Calculated properties

Q: What does r²SCAN+rVV10 give for Sc6Sb5Te in C2/m?
A: The ΔE<sub>f</sub> is -1.2 eV per atom.

Task: estimate the r2SCAN meta-GGA result for MoP<sub>2</sub> in Cmc2<sub>1</sub>.
Answer: ΔE<sub>f</sub> -0.6 eV per atom